CH3CF=CH2 → CH3CCH2 + F (gas phase) (parent molecule: 2-fluoropropene) was studied in PBE0-D3(BJ)//ωB97X-D3(BJ) (remark: not checked against measurements), where its bond dissociation energy at 0 K equals 5.22 eV.
Within r²SCAN ΔSCF, the fluorine–fluorine complex (F_i–F_C) in 4H-SiC (P6_3mc) (4H polytype, charge 0, on the C site with 4 Si at 1.89 Å, atom: C with 4 Si at 1.86 to 1.90 Å, 3.3 Å from the defect) (remark: such values missed their lab check) is found to have a core-level C 1s binding-energy shift (relative to the same site in the perfect crystal) of 0.35 eV, a core-level C 1s binding-energy shift (relative to the mean over C's sites in the perfect crystal) of 0.32 eV, an initial-state part of the C 1s shift (relative to the same site in the perfect crystal) of 0.46 eV and a final-state (screening) part of the C 1s shift (relative to the same site in the perfect crystal) of -0.11 eV.
N on S's site in free-standing monolayer SnS (puckered) was studied in hybrid DFT (HSE06), where its most stable charge with Fermi level in mid gap equals -1 e, its highest stable charge equals 1 e and its lowest stable charge equals -1 e.
the reaction Ru(cymene)(chd)* → Ru(chd)* + cymene* on Ru(0001) (chd: 1,3-cyclohexadiene, cymene: p-cymene) was studied in rev-vdW-DF2 (remark: this method puts whole depositions too far uphill), where its reaction energy (each species adsorbed separately) equals -2.61 eV.
A substitutional tungsten impurity at the aluminum site (W_Al) in α-Al2O3 (R-3c) (neutral, 3 unpaired electrons, 1e20 defects/cm³, averaged over directions) was studied in HSE06 (partly with r²SCAN force constants) + T-matrix and Boltzmann transport (remark: the same calculation in r2SCAN missed its lab check; leaves out scattering by the defect's spin or reorientation; may not be converged in the phonon mesh), where its lattice thermal conductivity at 300 K (free paths limited by boundaries to 20 nm) equals 10.4 W/(m K), its lattice thermal conductivity at 300 K (free paths limited by boundaries to 100 nm) equals 15.1 W/(m K) and its lattice thermal conductivity at 300 K (free paths limited by boundaries to 1000 nm) equals 20.6 W/(m K).
wurtzite ZnO with Ca on 8.33% of the cation sites ((0001) film at -1% biaxial strain, one quasi-random Zn44Ca4O48 cell) was studied in r²SCAN+rVV10 (remark: not checked against measurements), where its static permittivity perpendicular to c (at fixed strain) equals 8.41 and its static permittivity along c (at fixed strain) equals 9.34.
Within r²SCAN + Landauer transport, the asymmetric Σ75 grain boundary (3 -4 0)/(2 -11 10) (52.2°) of Cu (fcc) with H at the interface (lowest arrangement found, 2.09 solute atoms per nm²) (remark: this method missed its lab check on pure metals' clean boundaries; the solute changed the boundary's structure; may depend on the cell's size; may not be converged) is found to have a specific resistance added to the clean boundary's of 0.026 fΩ m², a specific resistance of 0.222 fΩ m², a mean electron reflection probability of 20.6 % and a Landauer conductance per area of 0.9272 ×10¹⁵ S/m².
Within scalar-relativistic r²SCAN, an isolated system of one neutral cobalt atom and one neutral antimony atom (lowest electronic state found, positive if the Sb end is positive) is found to have a dipole moment (0.7 Å apart) of 0.26 D, a dipole moment (0.8 Å apart) of -0.82 D, a dipole moment (0.9 Å apart) of -2.81 D, a dipole moment (1 Å apart) of -0.94 D, a dipole moment (1.1 Å apart) of -0.53 D and a dipole moment (1.2 Å apart) of -0.45 D.
Within optB88-vdW//rev-vdW-DF2, BHI2 adsorbed on Mo(110) (remark: the same calculation in rev-vdW-DF2 missed its lab check; some starts fell apart, so it may be short-lived) is found to have an adsorption energy (negative if bound) of -1.37 eV and a formation energy (against HI(g), BH3(g) and H2(g)) of -2.63 eV.
Within LAK on r²SCAN geometries, an O atom (bonded to 2 In and 1 Ga at 1.80 to 2.15 Å) in amorphous ternary oxide containing indium and gallium in a mole ratio of 3 to 1 (defect-free, quenched sample 3) (remark: such values missed their lab check; a learned potential made the glass) is found to have a quadrupole coupling C_Q of ¹⁷O of 5.18 MHz.
the reaction AlCpCl2* → AlCl2* + (Cp)* on Al-terminated Al3Ta(110) was studied in harmonic transition-state theory on r²SCAN+rVV10//rev-vdW-DF2 (remark: the same calculation in rev-vdW-DF2 missed its lab check on barriers; the saddle has no imaginary mode on a rigid slab), where its log10 of the forward rate constant in s⁻¹ (200 °C) equals 6.0, its log10 of the forward rate constant in s⁻¹ (300 °C) equals 7.2, its log10 of the forward rate constant in s⁻¹ (400 °C) equals 8.0, its log10 of the backward rate constant in s⁻¹ (300 °C, per site at unit coverages) equals 10.9 and its log10 of the reaction probability per collision from the gas (300 °C) equals 0.0.
The etch step HF(g) → F (on 1 Ti) + H (on 1 N) (HF splitting its H-F bond, starting over Ti and N) on bare TiN(100) surface (1.16 nm² cell) was studied in r²SCAN+rVV10, where its zero-point correction to the reaction energy (from the separated reactants to the product) equals 0.07 eV.
Within transition-state theory on HSE06-D3(BJ)//r²SCAN+rVV10, the reaction P(SiH3)3(g) + Cl* → P(SiH3)2* + SiH3Cl(g) (exchange with a surface group; the two bonds swap partners) at a surface Ge atom next to Si on Si(001)-2x1:Cl (2.36 nm² cell) (remark: not checked against measurements) is found to have a log10 of the rate of crossing the barrier in s⁻¹ (from the gas at 1 Torr, per free site, 400 °C) of -5.0, a log10 of the rate of crossing the barrier in s⁻¹ (from the gas at 1 Torr, per free site, 600 °C) of -4.1, a log10 of the rate of crossing the barrier in s⁻¹ (from the gas at 1 Torr, per free site, 800 °C) of -3.5, a log10 of the rate of crossing the barrier in s⁻¹ (from the gas at 1 Torr, per free site, 1000 °C) of -3.1, a log10 of the rate constant of crossing the barrier in s⁻¹ (from the adsorbed state, 400 °C) of 3.3 and a log10 of the rate constant of crossing the barrier in s⁻¹ (from the adsorbed state, 600 °C) of 4.7.
Within r²SCAN on HSE06 geometries, the fluorine–magnesium complex (F_i–Mg_Zn) in InGaZnO4 (P2/m) (Ga and Zn ordered in rows, charge 0, spin 1/2, about C1 symmetry, nucleus: Zn with 5 O at 1.96 to 2.08 Å, 2.08 Å from the atom with the most spin) (remark: a lower, rearranged state exists) is found to have a quadrupole coupling eQVzz/h of ⁶⁷Zn of -12.6 MHz and a net spin on the atom (in its Voronoi cell) of 0.009 electrons.
A surface O atom (bonded to 3 Zn, and to Zn of the adsorbate; 0.1 Å below the adsorbate-free surface's top heavy atom) beside the adsorbed product of the step O-ZnEt* + O3 → O-Zn(OOOEt)* (earlier: ZnEt2 binds at O-H and loses Et as C2H6) on (0001) face of wurtzite-structure ZnO after hydroxylation, carrying 5.6 OH bridges per nm² (coverage 0.92 per nm²) was studied in HSE06 ΔSCF on r²SCAN+rVV10 geometries (remark: its lab check passed, but had no case like this; the slab has an unscreened polarization field; the slab's own field lowers the top's lines by roughly 0.2 eV against the substrate's; the product may have lower forms), where its core-level O 1s binding energy (from the vacuum level of the adsorbate-free surface, calibrated to one measured line) equals 532.68 eV and its core-level O 1s binding-energy shift (relative to the substrate's own line) equals -0.43 eV.
monoclinic (P21/c) ZrO2 (clamped to the polar phase's (011) plane at -3% biaxial strain, in its own lowest orientation) was studied in DFT (LDA) (remark: not checked against measurements), where its shortest edge of the pseudocubic cell equals 5.057 Å, its middle edge of the pseudocubic cell equals 5.136 Å and its longest edge of the pseudocubic cell equals 5.350 Å.
An inhibitor layer of HCOOH (bound by HCOOH + OH* → CHO2* + H2O) on a-HfO2 slab with 6.7 surface OH per nm² (1.19 nm² cell) was studied in rev-vdW-DF2//r²SCAN+rVV10 (remark: r2SCAN+rVV10 missed its lab check on layers' densities and losses; one patch of a glass that a learned potential made), where its reaction energy per added molecule (from 5 to 5.9 per nm²) equals -0.04 eV and its reaction energy per added molecule (from 5.9 to 6.7 per nm²) equals 0.26 eV.
H interstitial in an amorphous Ga-Zn mixed oxide (Ga:Zn = 5:1 by moles of metal) (174-atom sample no. 7, Fermi level at the conduction band minimum, against ½H2) was studied in DD-PBE0 (remark: a learned potential made the glass; the activation energy is too high, to judge by measurements), where its lowest formation energy plus long-range migration barrier (charge +1) equals 1.62 eV.
Within r²SCAN+rVV10//rev-vdW-DF2, PO adsorbed on Si-terminated IrSi(011) (axes b < a < c) (remark: the same calculation in rev-vdW-DF2 missed its lab check) is found to have a formation energy (against H2O(g), PH3(g) and H2(g)) of -1.95 eV.
the gas-phase reaction Ir(Me-amd)(CO)2 + NH3 → Ir(NH2)(CO)2 + HMe-amd (Me-amd: N,N'-dimethylacetamidinato) was studied in ωB97M(2)//PBE0-D3(BJ) (remark: not checked against measurements), where its reaction enthalpy at 298 K equals 131.2 kJ/mol.
A substitutional manganese impurity at the silicon site (Mn_Si) in β-Si3N4 (with the pure elements as reservoirs) was studied in hybrid DFT (HSE06) (remark: a hybrid suits this metal reservoir poorly; not checked against measurements), where its formation energy with Fermi level in mid gap equals 2.68 eV, its most stable charge with Fermi level in mid gap equals -1 e, its formation energy with Fermi level at valence band top (charge +1) equals 3.45 eV, its formation energy with Fermi level at valence band top (charge 0) equals 4.07 eV, its formation energy with Fermi level at valence band top (charge -1) equals 5.57 eV and its formation energy with Fermi level at valence band top (charge -2) equals 8.45 eV.
HCl* → Cl* + H* on Al/Ir-terminated IrAl(110) was studied in optB88-vdW//rev-vdW-DF2 (remark: the same calculation in rev-vdW-DF2 missed its lab check; the saddle is mainly another motion than the bond's breaking), where its activation barrier from the adsorbed reactant equals 0.08 eV and its energy of the transition state relative to the gas-phase reactant equals -0.22 eV.
gaseous cyclohexanone was studied in ωB97X-D3(BJ), where its Hirshfeld charge on the O atom equals -0.27 e, its Hirshfeld charge on the C atom that bears no H equals 0.15 e, its least positive Hirshfeld charge on one CH2 group equals 0.02 e and its most positive Hirshfeld charge on one CH2 group equals 0.03 e.
Within ωB97M-V/C-PCM//B3LYP-D4, the aqueous cleavage of the Si-N bond of Si(NH2)2(OH)-NHSiH3 (a cluster model of silicon nitride) by OH⁻ (no further explicit waters, etchant at 1 mol/L, associative path) (remark: this method missed its lab check; with so few waters the separated reactants lie too high, so the etchant seems too reactive; ωB97M-V's Si-N barriers are far below those from measured etch rates) is found to have a Gibbs energy barrier at 25 °C (largest rise from the reactants or any minimum reached first) of 60.9 kJ/mol and a log10 of the Eyring rate per bond in s⁻¹ (25 °C, 1 mol/L of etchant) of 2.1.
Within r²SCAN+rVV10, an O atom (bonded to C and Si) of intact adsorbed Si(nPr)(OMe)3 on dried amorphous SiO2, with strained, exposed Si and 1.4 free OH per nm² (coverage 0.69 per nm²) (remark: one small patch, and a learned potential made the glass; the surface is metastable, as it has a lower form) is found to have a bond length O-C of 1.42 Å, a bond length O-Si of 1.63 Å and a height above the adsorbate-free surface's top heavy atom of 1.5 Å.
Within PBE0-D3(BJ)/SMD//B3LYP-D4, scission of the Si–N bond in a corner Si(OH)-NH moiety of the Si4(NH)6 cage, a molecular model of silicon nitride with H substituents at the remaining corners, by aqueous F⁻ (3 further explicit waters, etchant at 1 mol/L, associative path) (remark: this method missed its lab check) is found to have a Gibbs energy of the product complex relative to the separated reactants (25 °C) of -61.3 kJ/mol.
Ba5Ga5Pb (P-6m2) (r2SCAN structure) was studied in DFT-PBEsol, where its product ρλ of resistivity and mean free path (constant mean free path, along a) equals 38.1 ×10⁻¹⁶ Ω m², its product ρλ of resistivity and mean free path (constant mean free path, along c) equals 35.0 ×10⁻¹⁶ Ω m² and its product ρλ of resistivity and mean free path (constant mean free path, from the conductivity's mean over directions) equals 37.0 ×10⁻¹⁶ Ω m².
Within CCSD(T)//ωB97X-D3(BJ), dissociative electron attachment to gas-phase Ga(NH2)3 producing Ga(NH2)2⁻ and NH2 (remark: not checked against measurements) is found to have a thermochemical threshold energy at 0 K of 2.39 eV.
A Zn atom (bonded to 3 O and 1 H; to 4 O without the defect; 1.65 Å from the defect) at an O vacancy holding one H (charge -1; as H on metal; the missing O was bonded to 1 Ga and 2 Zn; nearest metals Ga at 1.5 Å, Zn at 1.7 Å, Zn at 1.8 Å, Zn at 2.7 Å and Ga at 3.3 Å) in amorphous InGaZnO_x (In/Ga/Zn molar ratio 1/3/6) was studied in DFT (r2SCAN) (remark: such values missed their lab check; a learned potential made the glass; metals trap two of the electrons, and in HSE06 such forms are almost never as stable as charge +1), where its quadrupole coupling C_Q of ⁶⁷Zn equals 18.4 MHz and its field-gradient asymmetry η equals 0.62.
Co on Al's site in zinc-blende AlP (F-43m) (with the pure elements as reservoirs) was studied in hybrid DFT (HSE06) (remark: a hybrid suits this metal reservoir poorly; not checked against measurements), where its formation energy with Fermi level in mid gap equals 1.45 eV, its most stable charge with Fermi level in mid gap equals -1 e, its formation energy with Fermi level at valence band top (charge +1) equals 2.01 eV, its formation energy with Fermi level at valence band top (charge 0) equals 2.06 eV and its formation energy with Fermi level at valence band top (charge -1) equals 2.59 eV.
Within DFT (r2SCAN), substitutional S on Ni sites at the Σ3 (112)[1-10] STGB in CsCl-structured NiAl (1.24 solute atoms per nm²) is found to have a shortest S-Ni distance of 2.11 Å, a shortest S-Al distance of 2.29 Å, a Bader charge of the S solute of -1.59 e and an expansion normal to the boundary, relative to the clean one of 0.07 Å.
Pb-doped polar orthorhombic HfO2 (Pca2₁) with Pb on 9.38% of cation sites and charge-compensating vacancies on 4.69% of O sites (stress-free, one quasi-random Hf29Pb3O61 cell) was studied in DFT-PBEsol (remark: not checked against measurements), where its Hill bulk modulus equals 159 GPa and its Hill shear modulus equals 87 GPa.